Simulation summary

amorphous Si₃N₄ with 4.3 NH₂ and 4.3 NH per 100 Å² of surface, bis(ethylcyclopentadienyl)ruthenium adsorbed on a full inhibitor layer of benzoic acid (bound by PhCOOH + NH2* → C7H5O2* + NH3; 4.3 per nm²), less one molecule per cell,, 10 Pa gas pressure, 1.16 nm² cell
functional: transition-state theory on r2SCAN+rVV10
remark: not checked against measurements; one patch of a glass that a learned potential made; the slab has a lower form; with estimated vibrations
lg θeq for molecular adsorption at 250 °C, with no reactions considered: -7.1

methyl-terminated amorphous SiO₂ with residual OH (2.8 Si-CH₃ and 1.4 OH per nm²), a model of SiOCH, hexamethyldisilazane adsorbed, 10 Pa gas pressure, 1.45 nm² cell
functional: transition-state theory on ωB97M-V//r2SCAN+rVV10
remark: not checked against measurements; one patch of a glass that a learned potential made; the slab may have a lower form
lg θeq for molecular adsorption at 250 °C, with no reactions considered: -5.8